crystal	space group	functional	remark	result
MnFe4Ni	Amm2, no. 38	MEAM (force field)	-	lowest Γ-point phonon frequency excluding acoustic modes (imaginary reported as negative) 91.61 1/cm
Ti2NiAu	P4mm, no. 99	SevenNet-0 (machine-learned potential)	-	lowest Γ-point phonon frequency excluding acoustic modes (imaginary reported as negative) 88.92 1/cm
Au3Ag2	I4/mmm, no. 139	PET-OMat-S (machine-learned potential)	-	lowest Γ-point phonon frequency excluding acoustic modes (imaginary reported as negative) 42.49 1/cm
Sc2PBi	P63/mmc	PBEsol	-	lowest Γ-point phonon frequency excluding acoustic modes (imaginary reported as negative) 51.74 1/cm
Mn2HfWO8	Cmmm, no. 65	PBEsol	not the ground state	lowest Γ-point phonon frequency excluding acoustic modes (imaginary reported as negative) 51.67 1/cm
Mn5FeCo4	P4/mmm	PBEsol	-	lowest Γ-point phonon frequency excluding acoustic modes (imaginary reported as negative) 98.45 1/cm
Nb2CrRuN2	P4mm, no. 99	PBEsol	-	lowest Γ-point phonon frequency excluding acoustic modes (imaginary reported as negative) 133.1 1/cm
V5Cr4	I4/mmm, no. 139	MACE-MPA-0 (machine-learned potential)	-	lowest Γ-point phonon frequency excluding acoustic modes (imaginary reported as negative) 157.5 1/cm
Mg4Cu2Zn	R-3m	PET-OMAD-S (machine-learned potential)	-	lowest Γ-point phonon frequency excluding acoustic modes (imaginary reported as negative) 82.78 1/cm
BaZnInGa2	Imm2, no. 44	PBEsol	-	lowest Γ-point phonon frequency excluding acoustic modes (imaginary reported as negative) 67.91 1/cm
CaPtAl2	R3m, no. 160	PBEsol	-	lowest Γ-point phonon frequency excluding acoustic modes (imaginary reported as negative) 129.9 1/cm
Ta2Nb	P-3m1, no. 164	PBEsol	-	lowest Γ-point phonon frequency excluding acoustic modes (imaginary reported as negative) 97.35 1/cm; power reflection coefficient at 589 nm 47.92 %; imaginary part of the refractive index at 589 nm 2.608; index of refraction n for 193 nm light 1.087; imaginary part of the refractive index at 193 nm 2.872
Pd3Zn2O8	C2/m, no. 12	MACE-MPA-0 (machine-learned potential)	-	lowest Γ-point phonon frequency excluding acoustic modes (imaginary reported as negative) 111.7 1/cm
CaIrNiP2	I-4m2	PET-OMat-S (machine-learned potential)	-	lowest Γ-point phonon frequency excluding acoustic modes (imaginary reported as negative) 87.03 1/cm
Y3Pd3Ag2	P6_3/mcm, no. 193	PBEsol	-	lowest Γ-point phonon frequency excluding acoustic modes (imaginary reported as negative) 33.51 1/cm
BaNbRhO6	P312, no. 149	SevenNet-0 (machine-learned potential)	-	lowest Γ-point phonon frequency excluding acoustic modes (imaginary reported as negative) 66.71 1/cm
La3Ru2Cu4	C2/m, no. 12	MACE-MPA-0 (machine-learned potential)	-	lowest Γ-point phonon frequency excluding acoustic modes (imaginary reported as negative) 37.09 1/cm
WAgCu	I4mm, no. 107	PBEsol	-	lowest Γ-point phonon frequency excluding acoustic modes (imaginary reported as negative) 109.4 1/cm
SrPtGa3	I4mm, no. 107	PBEsol	-	lowest Γ-point phonon frequency excluding acoustic modes (imaginary reported as negative) 72.77 1/cm
La3CoBi	I4/mcm, no. 140	MACE-MPA-0 (machine-learned potential)	doubtful	lowest Γ-point phonon frequency excluding acoustic modes (imaginary reported as negative) 49.59 1/cm
LaPd4Sn2	P4_2/mnm, no. 136	MACE-MPA-0 (machine-learned potential)	-	lowest Γ-point phonon frequency excluding acoustic modes (imaginary reported as negative) 27.00 1/cm
pseudobrookite-type Sc2TiO5	-	SevenNet-0 (machine-learned potential)	-	lowest Γ-point phonon frequency excluding acoustic modes (imaginary reported as negative) 53.67 1/cm
Sc4STe5	C2/m	PET-OMAD-S (machine-learned potential)	-	lowest Γ-point phonon frequency excluding acoustic modes (imaginary reported as negative) 55.34 1/cm
VWGe4	P4/mmm, no. 123	PBEsol	-	lowest Γ-point phonon frequency excluding acoustic modes (imaginary reported as negative) 122.0 1/cm